{"formula": "α-quartz SiO2(0001) with 9.7 F per nm²", "case": "surface Si atom (bonded to 4 O; 3.0 Å below the surface's top heavy atom; one of 7 alike)", "xc": "r²SCAN on r²SCAN+rVV10 geometries", "Bader atomic charge q(Si) in the electronic ground state [e]": 3.24, "Bader charge on Si in the core-hole state, including the charge of the hole [e]": 3.53}
{"formula": "clean Si(100)-p(2×2) with buckled dimers", "case": "surface Si atom (bonded to 3 Si, and to Br of the adsorbate; 0.3 Å below the adsorbate-free surface's top heavy atom) beside reacted HBr (split into Br (on Si) and H (on Si)), θ = 0.85 nm⁻²", "xc": "r²SCAN on r²SCAN+rVV10 geometries", "remark": "other products may be lower", "Bader atomic charge q(Si) in the electronic ground state [e]": 0.57, "Bader charge on Si in the core-hole state, including the charge of the hole [e]": -0.73}